DFT results

Calculations on the reaction Si3H8(g) → SiH(SiH3)2* + H* (dissociative adsorption) at two bonded surface atoms (bare Si and bare Si) on otherwise H-saturated Si(110) (1.25 nm² cell) with r2SCAN+rVV10 yield a TS distance between the two Si atoms that become bonded of 2.91 angstrom, a d(H–Si) at the TS (bond formed) of 1.61 angstrom, a d(Si–H) at the TS (bond cleaved) of 1.75 angstrom and a minimum possible magnitude of the imaginary frequency at the saddle point of 126 cm⁻¹.